Calculated properties

[DFT (PBEsol)] HfZrO (P21/c), Ti_Zr, 1/8 substitution: electronic density of states near the Fermi level (within about 0.4 eV) = 0.442 states/eV per atom